Simulation summary

[DFT-PBEsol] Fe₇Cr₆ (R3̄m) (remark: doubtful): heat of formation = 0.07 eV atom⁻¹
[DFT-PBEsol] Cs2NaFeClF5 (I4mm): heat of formation = -2.38 eV atom⁻¹